Simulation summary

## CaFe$_{4}$Al$_{8}$ (I4/mmm), neutral Al vacancy (10-fold site), supercell size: 26 atoms
r2SCAN+rVV10 results
density of electronic states g(E) within roughly 0.4 eV on either side of the Fermi level: 0.485 states/eV per atom
spin polarization near the Fermi level: -31.49 %
total spin moment m$_{s}$ of the cell: 16.4 Bohr magnetons
highest spin magnetic moment among all atomic sites: 2.302 Bohr magnetons

## CaAg$_{2}$Ga (R$\bar{3}$m)
HSE06 results
density of electronic states g(E) within roughly 0.2 eV on either side of the Fermi level: 0.305 states/eV per atom
average Fermi velocity: 10.12 10⁵ m/s